DFT results

When the reaction 2 As (top layer) → As2(g) + a dimer vacancy (desorption of a group V dimer) at the two atoms of one dimer (bare As and bare As) on clean GaAs(001)-c(4×4)β, strained by +3.0% in its plane (the dimer is the middle one of its block, 1.35 nm² cell) is calculated with r2SCAN+rVV10 (remark: for the first to leave a perfect terrace), the change in zero-point energy on reaction to the separated products is -0.04 eV.
When the ligand transfer F* + Si(CH3)4 → CH3* + SiF(CH3)3, which hands CH3 to a top Ga atom (originally bonded to 3 F and 2 O) on fluorinated β-Ga2O3 (010) surface with an F coverage of 11.6 nm⁻² (surface area of 1.37 nm² per cell) is calculated with r2SCAN+rVV10 (remark: the product has a lower form; the surface is metastable, as it has a lower form), the reaction ZPE change, ΔZPE_rxn (separated products minus separated reactants) is 0.01 eV.
We ran r2SCAN+rVV10 on the reaction Cl* + H* → HCl(g) (recombinative desorption) at neighbouring atoms of two dimers in one row (Ge-Cl and Ge-H) on otherwise H-covered Si(001)-2×1, with its top three layers of Ge (2.36 nm² cell) and found that its change in zero-point energy on reaction to the separated products is -0.06 eV.
We ran r2SCAN+rVV10 on the etch step HCl(g) → Cl (on 1 Zr) + H (on 1 O) (HCl splitting its H-Cl bond, starting over Zr and O) on hydroxylated monoclinic ZrO2(-111), with 4.5 bridging OH per nm² (simulation cell of 1.33 nm²) and found that its ZPE(product) − ZPE(separated reactants) is 0.15 eV.
When the etch step HBr(g) → Br (on 4 Ni) + H (on 4 Ni) (HBr breaking its H-Br bond) on bare Ni(100) surface (surface area of 0.96 nm² per cell) is calculated with r2SCAN+rVV10, the ZPE(product) − ZPE(separated reactants) is -0.03 eV.
When the reaction O-SiMe2(NMe2)* + OH → O-SiMe(NMe2)(CH2)* + H2O (hydrogen abstraction by a radical; following O-H* + SiMe2(NMe2)2 → O-SiMe2(NMe2)* + HNMe2; the grafted Si is bonded to one O of the surface) on α-cristobalite SiO2(101) with 4.9 single silanols per nm² (1.63 nm² cell) is calculated with r2SCAN+rVV10, the difference in zero-point energy between the separated products and the separated reactants (products minus reactants) is -0.01 eV.
We ran r2SCAN+rVV10 on the etch step PF3(g) → F (on 1 Ga) + PF2 (on 1 Ga and 1 N) (PF3 breaking its P-F bond) on clean (10-10) facet of GaN (simulation cell of 0.99 nm²) and found that its ZPE(product) − ZPE(separated reactants) is 0.04 eV.
We ran r2SCAN+rVV10 on the reaction B-N + HF → B-F + H-N of one molecule with one B-N bond in trigonally bonded (sp²) a-BN (for one representative 1.42 Å B–N bond, attacked B coordinated by 3 N, leaving N by 3 B, at 102° and 115° to the breaking bond) (remark: the glass is a bond-switching model; the molecule splits at another bond first; the attacked bond doesn't fully break) and found that its ZPVE contribution to the reaction energy ΔEr (w.r.t. the gas-phase reactant and guest-free glass) is 0.15 eV.
When the reaction GeCl2(g) → GeCl2* (addition to dangling bonds; the Ge atom bridges the two sites) at the two atoms of one dimer (bare Ge and bare Ge) on 2×1 reconstruction of the clean Ge(001) surface (A = 2.56 nm² per surface cell) is calculated with r2SCAN+rVV10, the ZPE contribution to the overall reaction energy, from the separated reactants to the product is 0.04 eV.
We ran r2SCAN+rVV10 on the etch step *TaCl + *Cl → TaCl2(g) (the Ta is an adatom, and takes Cl from the terrace) on Ta(110) with 3.3 Cl per nm² on its terrace (1.23 nm² cell) (remark: the open-shell product is less sure) and found that its zero-point vibrational energy correction to the reaction energy, final state the separated products is -0.05 eV.
We ran r2SCAN+rVV10 on the reaction Cl* + H* → HCl(g) (recombinative desorption) at the two atoms of one dimer (Si-Cl and Si-H) on otherwise H-covered Si(001)-2×1, with one As atom in the nearest like top site that isn't bonded to the site (no H on As, 2.36 nm² cell) and found that its change in zero-point energy on reaction to the separated products is -0.08 eV.
We ran r2SCAN+rVV10 on the ligand transfer Cl* + Sn(acac)2 → acac* + SnCl(acac), which hands acac to a top Hf atom (originally bonded to 4 O and 3 Cl) on Cl-terminated m-HfO2(-111) (9.2 Cl nm⁻²) (surface area of 1.31 nm² per cell) (remark: a far lower form of the product probably exists; includes the strain of a crowded layer) and found that its reaction ZPE change, ΔZPE_rxn (separated products minus separated reactants) is -0.01 eV.
When the reaction OH* + aniline → NHPh* + H2O (surface group's replacement) on hydroxylated MgO(111), with 13.1 bridging OH per nm² (0.91 nm² cell) is calculated with r2SCAN+rVV10 (remark: the product isn't quite the equation's), the difference in zero-point energy between the separated products and the separated reactants (products minus reactants) is -0.09 eV.
We ran r2SCAN+rVV10 on the reaction Te (adatom) + As (top layer) → Te (top layer) + As (adatom) (an adatom's exchange into the top layer) on clean (110)-oriented AlAs surface (A = 1.36 nm² per surface cell) and found that its zero-point vibrational contribution to the energy of reaction is 0.00 eV.
When the etch step (*Si)2(*SiF)SiF + H(g) → (*Si)2SiHF + *SiF• (H• breaking the Si-Si dimer bond) on Si(100) 2×1 with both atoms of every dimer bearing one F (surface area of 1.18 nm² per cell) is calculated with r2SCAN+rVV10, the ZPE(product) − ZPE(separated reactants) is 0.20 eV.
When the reaction P-O + H2O → P-OH + H-O of one molecule with one P-O bond in borophosphosilicate glass with three B and two P to 14 Si (modelled as Si28B6P4O75) (at one 1.56 Å bond picked as typical, with the attacked P bonded to 4 O, and the leaving O to 1 P and 1 Si at an angle of 151° to the bond) is calculated with r2SCAN+rVV10 (remark: the glass is a bond-switching model), the ZPVE contribution to the reaction energy ΔEr (w.r.t. the gas-phase reactant and guest-free glass) is 0.10 eV.
We ran r2SCAN+rVV10 on the reaction Cl* + H* → HCl(g) (recombinative desorption) at the two atoms of one dimer (Si-Cl and Si-H) on otherwise clean (2×1)-Si(001) with a lone Ga atom right below the active site (A = 2.36 nm² per surface cell) and found that its change in zero-point energy on reaction to the separated products is -0.08 eV.
We ran r2SCAN+rVV10 on the reaction Si-O + HF → Si-F + H-O of one molecule with one Si-O bond in amorphous Al2SiO5 (at one 1.61 Å bond picked for a low product, with the attacked Si bonded to 4 O, and the leaving O to 1 Si and 1 Al at an angle of 155° to the bond) (remark: a learned potential made the glass; other bonds change too; the molecule splits at another bond first) and found that its ZPVE contribution to the reaction energy ΔEr (w.r.t. the gas-phase reactant and guest-free glass) is 0.12 eV.
We ran r2SCAN+rVV10 on the reaction Cl* + H* → HCl(g) (recombinative desorption) at the two atoms of one dimer (Si-Cl and Si-H) on otherwise clean Si(001)-2×1 with one Sb atom in the nearest like top site not bonded to the site (A = 2.36 nm² per surface cell) and found that its change in zero-point energy on reaction to the separated products is -0.08 eV.
We ran r2SCAN+rVV10 on the reaction In-O + H2O → In-OH + H-O of one molecule with one In-O bond in a-InGaZnO4 (site: one bond selected for low TS energy, length: 2.13 Å, attacked In neighbours: 5 O, leaving O neighbours: 1 Ga + 2 In, angles to the bond at O: 94°, 120°) (remark: a learned potential made the glass; other bonds change too; the attacked bond doesn't fully break) and found that its ZPVE contribution to the reaction energy ΔEr (w.r.t. the gas-phase reactant and guest-free glass) is 0.13 eV.
We ran r2SCAN+rVV10 on the reaction Si-H + H2 → Si-H + H2 of one molecule with one Si-H bond in hydrogenated amorphous silicon carbonitride (a-SiCN:H, 39 at.% H, Si36N22C28H54 cell) (for a single site chosen for its low-energy product, bond length 1.46 Å, the Si under attack bound to 1 H and 3 N and the departing H to 1 Si) (remark: the glass is a bond-switching model; an exchange, so it measures only a rearrangement of the glass) and found that its zero-point contribution to the reaction energy (referenced to the isolated molecule and the empty glass, by-product in the gas phase) is -0.01 eV.
We ran r2SCAN+rVV10 on the reaction AlCl3 → AlCl2* + Cl* (dissociative adsorption) on Mo(110) clean surface (A = 1.12 nm² per surface cell) (remark: other bonds change too) and found that its ZPE contribution to the overall reaction energy, from the separated reactants to the product is 0.01 eV.
We ran r2SCAN+rVV10 on the etch step Cl2(g) → 2 Cl (each on 3 Ru) (Cl2 breaking its Cl-Cl bond) on bare Ru(0001) surface (surface area of 1.01 nm² per cell) and found that its ZPE(product) − ZPE(separated reactants) is 0.03 eV.
When the etch step *Ti + *OH + HBr(g) → *Ti-Br + H2O(g) (HBr turning OH into H2O; once the site has reacted with 1 HBr) on bare rutile TiO2(110) (1.15 nm² cell) is calculated with r2SCAN+rVV10 (remark: sensitive to the slab's thickness), the reaction ZPE change, ΔZPE_rxn (separated products minus separated reactants) is 0.08 eV.